DFT results

Formula	Symmetry	System	lab value	Theory	Result
Zr2TeS	Pmc21, #26	-	-	hybrid DFT (HSE06)	shear sound speed (polycrystalline) 2.820 km/s; θ_D from the mean sound velocity 332.1 K
HfGeS2	R-3m	-	-	DFT (r2SCAN)	heat of formation -1.0 eV/atom
wolframite-type ZnWO4	-	uniaxial strain ε = -2% along [010]	-	DFT (r2SCAN)	E_strained − E_unstrained 2.148 meV/atom; uniaxial stress (tension positive) -3.194 GPa
white tin (Sn)	-	uniaxial strain ε = -3.6% along [100]	unstrained Sn (I41/amd): electron–phonon coupling constant 0.6 (by McMillan's formula)	DFT-PBEsol	lowest optical phonon frequency at Γ (imaginary shown as negative) 34.69 cm⁻¹; e-ph coupling constant 0.816; electron mean free path λ (300 K) 8.886 nm